Computed values

compound & symmetry & functional & average layer-to-layer distance [Å] \\
\hline
titanium tin tantalum sulfide (TiSnTaS$_{6}$) & Cm & r2SCAN+D3(BJ) & 5.801 \\
Ga$_{3}$In$_{3}$S$_{2}$Te$_{4}$ & Cm & HSE06+D3 & 7.904 \\
SnTaVS6 & Cm & r2SCAN+D3(BJ) & 5.782 \\
SnGeSe$_{2}$ & P2$_{1}$/m & r2SCAN+rVV10 & 5.670 \\
ZnPSeS$_{2}$ & C2/m & HSE06+D3 & 6.733 \\
ZrSe$_{2}$I$_{2}$ & C2/m & HSE06+D3 & 7.195 \\
Ga$_{2}$InTeSe$_{2}$ & Cm & r2SCAN+D3(BJ) & 8.368 \\
SnPbSSe & Pm & r2SCAN+rVV10 & 11.63 \\
Ta$_{2}$PtS$_{2}$Se$_{4}$ & C2/m & r2SCAN+D3(BJ) & 6.049 \\
Bi$_{5}$SbS$_{3}$Te$_{6}$ & Cm & r2SCAN+D3(BJ) & 10.23 \\
In$_{2}$Bi$_{2}$Sb$_{2}$Te$_{9}$ & Cm & r2SCAN+D3(BJ) & 10.34 \\
vanadium tin sulfide (VSnS$_{4}$) & P2/c & rVV10 & 5.708 \\
CaOCl & C2/m & HSE06+D3 & 8.759 \\
vanadium molybdenum telluride (V$_{2}$MoTe$_{6}$) & C2/m & r2SCAN+D3(BJ) & 6.860 \\
HfSeTe & P2$_{1}$/m & r2SCAN+D3(BJ) & 6.621 \\
CoAsO4 & C2/m & HSE06+D3 & 4.619 \\
Sn2SSe3 & Cm & HSE06+D3 & 6.309 \\
YClBr$_{2}$ & C2/m & r2SCAN+D3(BJ) & 6.342 \\
hafnium tantalum titanium selenide (HfTaTi$_{2}$Se$_{8}$) & C2/m & r2SCAN+D3(BJ) & 6.133 \\
Pt$_{2}$VS$_{3}$Se$_{3}$ & Cm & r2SCAN+D3(BJ) & 5.569 \\
Mo$_{2}$S$_{3}$Te & C2/m & HSE06+D3 & 6.581 \\
Bi$_{2}$SbGaTe$_{6}$ & Pm & r2SCAN+rVV10 & 10.36 \\
SnVS$_{2}$Se$_{2}$ & Pm & r2SCAN+D3(BJ) & 5.853 \\
Mo$_{3}$S$_{2}$SeTe$_{3}$ & Cm & r2SCAN+rVV10 & 6.815 \\